Computed values

formula; symmetry; method; net magnetic moment [μB per atom]
ScAsO3; R3m; r2SCAN meta-GGA; 0.00